{"compound": "InGaZnO4 (amorphous, low density, 5.53 g/cm³)", "system": "O atom (of a hydroxyl; neighbours Ga at 1.95 Å (which has 4 O), Ga at 2.17 Å (5 O), Zn at 2.20 Å (5 O); H at 0.976 Å; 0.98 Å from the defect) at interstitial H (charge +1; as a hydroxyl; nearest metals Ga at 2.4 Å, Ga at 2.6 Å, Zn at 2.6 Å, Zn at 2.9 Å and Ga at 3.0 Å), 1 eV broadening, energies calibrated against the measured ZnO peak", "method": "r2SCAN with a full core hole", "remark": "such values missed their lab check; a learned potential made the glass", "O K-edge absorption onset at a cross section of 0.25 Mb [eV]": 534.07, "centre of gravity of the oxygen K-edge X-ray absorption spectrum over 528–548 eV [eV]": 539.24, "O K-edge XANES peak energy (peak 1 of 2) [eV]": 536.2, "energy position of oxygen K-edge XANES peak 2 of 2 [eV]": 539.9}